Q: What does r²SCAN give for Hf1 Mo1 N2 (#164) (-0.8% biaxial strain in the (11-20) plane)?
A: The density of states within about 0.2 eV of the Fermi energy is 0.287 states/eV per atom, the average band velocity magnitude at E$_{F}$ is 3.930 10⁵ m/s, the strain energy is 2.794 meV atom⁻¹ and the average in-plane stress (tensile positive) is -5.448 GPa.